When LiCdBN2 (space group I-4m2) is calculated with DFT (PBEsol), the formation energy from the elements is -0.43 eV atom⁻¹.
We ran DFT-LDA on CH7P7S4 (space group Pc) (remark: doubtful: it includes the strain energy of another functional's geometry) and found that its formation energy from the elements is 0.06 eV atom⁻¹.
We ran r2SCAN meta-GGA on Ti5Te8 (space group C2/m) and found that its formation energy from the elements is -0.85 eV atom⁻¹.
When BaIrAlO6 (space group P-31c) is calculated with DFT (PBEsol), the formation energy from the elements is -1.82 eV atom⁻¹.
We ran MACE-MPA-0 (machine-learned potential) on Fe6Co2PdNi (space group P4mm) and found that its formation energy from the elements is -0.01 eV atom⁻¹.
We ran r²SCAN+rVV10+SOC on CaPdAl2Ge (space group I4mm) and found that its formation energy from the elements is -0.74 eV atom⁻¹.
When Th3P4-type Sm3S4 is calculated with MACE-MPA-0 (machine-learned potential), the formation energy from the elements is -2.03 eV atom⁻¹.
When MgInN (space group P4/nmm) is calculated with r²SCAN+rVV10, the formation energy from the elements is -0.39 eV atom⁻¹.
We ran r2SCAN meta-GGA on LiRhNiGa (space group F-43m) and found that its formation energy from the elements is -0.47 eV atom⁻¹.
When Os2B3 (space group P6_3/mmc) is calculated with r²SCAN+rVV10, the formation energy from the elements is -0.27 eV atom⁻¹.
When 1T-TaTe2 (space group P-3m1) is calculated with HSE06+D3(BJ), the formation energy from the elements is -0.41 eV atom⁻¹.
We ran r2SCAN meta-GGA on Ba2Ni2Sn (space group C2/c) and found that its formation energy from the elements is -0.19 eV atom⁻¹.
When TaNiGe (space group P-62m) is calculated with r2SCAN meta-GGA, the formation energy from the elements is -0.36 eV atom⁻¹.
We ran DFT-LDA on Mg2BeCd3Te6 (space group P3m1) (remark: doubtful: it includes the strain energy of another functional's geometry) and found that its formation energy from the elements is -0.46 eV atom⁻¹.
We ran DFT (PBEsol) on CsTcCl6 (space group R-3m) and found that its formation energy from the elements is -1.02 eV atom⁻¹.
We ran DFT-LDA on GeSiC (space group I-4m2) (remark: doubtful: it includes the strain energy of another functional's geometry) and found that its formation energy from the elements is 0.37 eV atom⁻¹.
When Cr2Hf2C3 (space group R3m) is calculated with PET-OMat-S (machine-learned potential), the formation energy from the elements is -0.38 eV atom⁻¹.
When Hf4VSSe9 (space group P3m1) is calculated with r²SCAN+D3(BJ)-ATM, the formation energy from the elements is -1.40 eV atom⁻¹.
When Ba2Mg6PbSi2 (space group Cm) is calculated with r2SCAN meta-GGA, the formation energy from the elements is -0.30 eV atom⁻¹.
When BaPb3S4 (space group P4/mmm) is calculated with AM05, the formation energy from the elements is -1.02 eV atom⁻¹.
We ran DFT-LDA on IrPtGe2Si2 (space group R-3m) (remark: doubtful: it includes the strain energy of another functional's geometry) and found that its formation energy from the elements is -0.41 eV atom⁻¹.
When K2TeO4 (space group I4/mmm) is calculated with HSE06 hybrid DFT (remark: doubtful: it includes the strain energy of another functional's geometry), the formation energy from the elements is -1.42 eV atom⁻¹.
We ran DFT-LDA on Rb2SnBrI3 (space group I4mm) (remark: doubtful: it includes the strain energy of another functional's geometry) and found that its formation energy from the elements is -1.33 eV atom⁻¹.
We ran HSE06 hybrid DFT on Cu3BiS4 (space group P-43m) (remark: doubtful: it includes the strain energy of another functional's geometry) and found that its formation energy from the elements is -0.21 eV atom⁻¹.